compound	space group	system	method	remark	result
Pd2AgSn2	P3m1	-	r2SCAN	-	DOS within ~0.2 eV of EF 0.292 states/eV per atom
NiCu₂	-	(010) slab, approximately 11 Å thick, with Fe on the outermost Cu sites	WC	doubtful	magnetic moment per atom 0.8 μB per atom
WMo3STe7	Pm	neutral Te vacancy (site 4 of 7), 48-atom cell, from the pure elements	PBE+D3(BJ)	-	ΔEf 2.9 eV
FeNiP₄	P2/m	(110) facet, 7.5 Å thick film	PBEsol	doubtful	DOS within ~0.2 eV of EF 0.399 states/eV per atom
CuAu-ordered In₀.₅Ga₀.₅Sb	-	neutral gallium on the antimony site, 32 atoms per supercell, pure elements as reference	PBE+D3(BJ)	doubtful: it includes the strain energy of another functional's geometry	ΔEf 1.2 eV
rock-salt zirconium(III) nitride	-	(110) facet, 19.3 Å thick film	PBEsol	-	average nearest-neighbor distance 2.231 Å; slab thickness d between the centres of the outermost atoms 17.52 Å; minimum interatomic distance 2.148 Å
TiTaC	Imma	neutral tantalum monovacancy, 24-site supercell	PBEsol	-	average displacement of first-nearest-neighbor atoms away from the defect site 0.003 Å; largest displacement of a host atom 0.127 Å
HfSnSe₄	I4₁/a	(001) facet, 6.9 Å thick film	PBEsol	-	surface energy per unit area 0.5 J m⁻²